We ran DFT-LDA on SiGe [Pmma] (-3% biaxial strain in the (100) plane, other dimensions held) and found that its energy relative to the unstrained cell is 26.77 meV/atom and its mean in-plane stress, positive in tension is -7.363 GPa.